DFT results

GGA-PBE gives B2 GdAg a bulk modulus of 60 GPa.

r2SCAN+rVV10 predicts that monoclinic Na3Sn2C16 (space group No. 12) has a net moment of 0.0 μB per atom.

r2SCAN+rVV10 gives monoclinic CsTl2BiBr6 (space group No. 14) a density of 5.42 g/cm³, an energy above competing phases of 45 meV/atom and a cohesive energy of 2.81 eV/atom.

r²SCAN predicts that cubic Sr2NiTeO6 (space group No. 225) has a net moment of 0.0 μB per atom.

r²SCAN predicts that orthorhombic CaU2O6 (space group No. 71) has a density of 8.80 g/cm³ and a cohesive energy of 6.90 eV/atom.

r2SCAN+rVV10 gives orthorhombic Ag2ReICl5 (space group No. 74) an energy of formation of -0.7 eV per atom.

r2SCAN+rVV10 gives TlMgBrCl2 (space group P4/mbm) a calculated band gap of 3.9 eV.

r²SCAN predicts that orthorhombic CeCo3P2 (space group No. 25) has a density of 7.59 g/cm³, a cohesive energy of 4.95 eV/atom and a states at Fermi level of 0.49 per eV per atom.

r²SCAN gives BaFe2O4 (space group Ama2) (transition: Néel) an energy of disordered spins above the order of 224 meV per spin, a share of their size that disordered spins keep of 102 % and a change of pressure as the spins disorder of 1.9 GPa.

r2SCAN+U gives monoclinic CoFe3O6 (space group No. 5) a density of 4.96 g/cm³.

the RPA on formation and cohesion (on PBEsol's orbitals) gives tetragonal ZrZnAl2 (space group No. 131) (remark: from hcp Zr) a formation energy by the RPA of -0.51 eV per atom.

GGA-PBE gives trigonal CsVMoCl6 (space group No. 156) a volume of 32 Å³ per atom.

GGA-PBE gives cubic Co2GeO4 (space group No. 227) an energy of formation of -1.1 eV per atom.

r²SCAN predicts that orthorhombic Ta10Ni3Ge3 (space group No. 42) has a volume of 16 Å³ per atom.

GGA-PBE predicts that Cr2O4F (space group C2/c) has a largest atomic moment of 2.12 μB, a magnetisation of 0.00 T and a lead of parallel spins over the best other order of -36 meV per magnetic atom.

r²SCAN predicts that Rb2LiAlF6 (space group Fm-3m) has an electronic permittivity by r2SCAN of 2.12.